Simulation summary

We ran scalar-relativistic PBE0 on the vanadium–indium neutral-atom pair in isolation (lowest-energy electronic solution found, vs. two non-interacting atoms) (remark: not checked against measurements) and found that its interatomic potential at 0.6 Å is 1034.1 eV, its interatomic potential at 0.7 Å is 587.2 eV, its interatomic potential at 0.8 Å is 354.7 eV, its interatomic potential at 0.9 Å is 225.9 eV, its interatomic potential at 1 Å is 149.0 eV and its interatomic potential at 1.1 Å is 100.3 eV.

We ran rev-vdW-DF2 on Ru(cod)(CO)2 adsorbed on Ru(0001) (cod: 1,5-cyclooctadiene) and found that its q_ads (Bader) is -0.81 e, its ΔΦ_ads at an area of 1.59 nm² per adsorbate is -0.71 eV and its highest unscaled harmonic adsorbate frequency ω_max is 3069 cm^-1.

We ran r2SCAN with HSE06 band edges + a hydrogenic model with r2SCAN's band mass on interstitial Ag in 3C-SiC (F-43m) (remark: a lower state may be missing; less sure for a partly filled d or f shell) and found that its transition level ε(1+/0) measured from the VBM is 2.19 eV and its transition level ε(1+/0) measured down from the CBM is 0.04 eV.

We ran ωB97M-V/C-PCM//B3LYP-D4 on the attack of H2SO4(aq) that breaks the Si–N bond of Si(NHSiH3)2(OH)-NHSiH3 (a cluster representing silicon nitride) (microsolvated by 3 additional H2O, c(preassociated etchant) = 1 mol/L, associative path) (remark: this method missed its lab check; ωB97M-V's Si-N barriers are far below those from measured etch rates) and found that its activation free energy at 25 °C (largest rise from the reactants or any earlier minimum) is 21.0 kJ mol⁻¹ and its log10(k_Eyring/s⁻¹) per bond at 25 °C with 1 mol/L pre-associated etchant is 9.1.

When the reaction CH3CHOH* → CH3CHO* + H* on Rh(111) is calculated with rev-vdW-DF2 (remark: not checked against measurements), the ΔEr (each adsorbed species calculated separately) is -0.27 eV.

When a surface Ru atom (bonded to 6 Al and 4 Ru, and to N of the adsorbate; 0.2 Å above the adsorbate-free surface's top heavy atom) beside intact adsorbed NMe3 on bare RuAl(110) (coverage 1.00 per nm²) is calculated with RPBE ΔSCF on r2SCAN+rVV10 geometries (remark: its lab check passed, but had no case like this; its calibration, in a metal, may not carry over), the Ru 3d5/2 core-level binding energy (CLBE, Fermi-level reference, aligned to one measured peak) is 278.87 eV.

When V-phase Sc2AlSi2 (relaxed using the r2SCAN functional) is calculated with PBEsol, the Fermi velocity averaged over the Fermi surface is 4.68 ×10⁵ m/s.

When Al at an interstitial site in cubic BP (1E20 defects/cc, defect charge +3, free-carrier scattering off) is calculated with HSE06 (partly with r2SCAN force constants) + T-matrix and Boltzmann transport (remark: the same calculation in r2SCAN missed its lab check on dopants that give free carriers; from a small supercell, whose images affect the defect strongly), the lattice thermal conductivity κL at 300 K for a boundary mean free path of 20 nm is 26.5 W/(m·K), the lattice thermal conductivity κL at 300 K for a boundary mean free path of 100 nm is 61.2 W/(m·K) and the lattice thermal conductivity κL at 300 K for a boundary mean free path of 1000 nm is 132 W/(m·K).

When the gas-phase dissociative electron attachment e⁻ + BMe2(SiCl3) → BMe2 + SiCl3⁻ is calculated with r2SCAN-D4//ωB97X-D3(BJ) (remark: not checked against measurements), the minimum energy thermochemically required for the reaction at 0 K is 0.82 eV.

When Ca-doped polar orthorhombic HfO2 (Pca2₁) with Ca on 3.12% of cation sites and charge-compensating vacancies on 1.56% of O sites ((001) film, +1% biaxial strain, Hf31CaO63 SQS cell, homogeneous polarization switching with polar and spacer layers interchanged) is calculated with r2SCAN+rVV10 (remark: not checked against measurements), the activation barrier for ferroelectric switching is 35.0 meV per formula unit, the energy of the polarization-reversed state with respect to the starting state, for a fixed dopant arrangement is 14.1 meV per formula unit and the half the switched polarization along c is 47.3 μC cm⁻².

We ran RPBE//rev-vdW-DF2 on the reaction Hf(N(CH3)2)2(NH)* + H* → Hf(N(CH3)2)(NH)* + HN(CH3)2* on Hf/N-terminated HfN(100) (remark: the program warned about an electronic state; the saddle is only one stage's, and another may be higher; DFT didn't follow the whole path) and found that its ETS − EIS, with the reactants adsorbed separately as the initial state is 2.06 eV.

We ran LC-ωPBE-D3(BJ)/SMD//B3LYP-D4 on the aqueous cleavage of the Ge-Ge bond of GeH3-GeH3 (a cluster model of germanium) by OH⁻ (microsolvated by 3 additional H2O, c(etchant) = 1 mol/L, direct path without an adduct) (remark: this method missed its lab check; the change with temperature is unreliable; ωB97M-V's barriers for Ge and SiGe are far above those from measured etch rates) and found that its log10(k_Eyring/s⁻¹) per bond at 80 °C with 1 mol/L etchant is -5.3.

When the reaction O-H* + MoOCl4 → O-MoOCl3* + HCl at a full inhibitor layer of acetylacetone (enol) (bound by Hacac + OH* → C5H7O2* + H2O; 3.6 per nm²), less one molecule per cell, on amorphous Al2O3 surface bearing 7.2 OH groups per nm² (1.11 nm² surface unit cell) is calculated with HSE06-D3(BJ)//r2SCAN+rVV10 (remark: not checked against measurements; from a constrained structure, not a true saddle; one patch of a glass that a learned potential made; the slab has a lower form), the TS energy relative to separated reactants is -0.62 eV and the ΔETS = ETS(with inhibitor) − ETS(without inhibitor), best site on each surface is 0.75 eV.

When an In atom (neighbours O at 2.13, 2.13, 2.20, 2.21, 2.21 and 2.38 Å; nearest metal Zn at 2.94 Å; 4.74 Å from the defect) at an O vacancy (charge +1; the missing O was bonded to 1 Ga and 2 Zn; nearest metals Ga at 1.8 Å, Zn at 2.0 Å, Zn at 2.4 Å, Zn at 3.5 Å and Zn at 3.7 Å) in amorphous 1:1:2 indium-gallium-zinc oxide is calculated with LAK on r2SCAN geometries (remark: a learned potential made the glass; this form is never the stable one in HSE06), the s-channel spin population in the atom's projector augmented-wave sphere is 0.003 electrons, the p-projected spin density integrated over the atomic PAW sphere is 0.003 electrons and the d contribution to the atomic spin moment inside the PAW sphere is 0.001 electrons.

We ran LC-ωPBE-D3(BJ)/SMD//B3LYP-D4 on the aqueous cleavage of the Ti-N bond of Ti(OOH)(OH)2-NHTi(OH)3 (a cluster model of titanium nitride in peroxide) by HO2⁻ (keeping its O-O bond) (plus 3 explicit H2O, etchant conc. 1 M, route beginning with attachment of the incoming group to the metal) (remark: this method missed its lab check; the change with temperature is unreliable; the metal has fewer neighbors than in many solids, so may react far more easily than its film; the metal may hold too few waters; ωB97M-V's barriers on metals are below measured ones; forms with a further bridge, which can be much lower, were left out) and found that its log10(k_Eyring/s⁻¹) per bond at 80 °C with 1 mol/L etchant is 7.9.

When the gas-phase dissociative ionization e⁻ + GeCl2(NCMe) → GeCl2 + MeCN⁺ + 2 e⁻ (NCMe: acetonitrile) is calculated with r2SCAN-D4//ωB97X-D3(BJ) (remark: not checked against measurements), the minimum energy thermochemically required for the reaction at 0 K is 12.16 eV.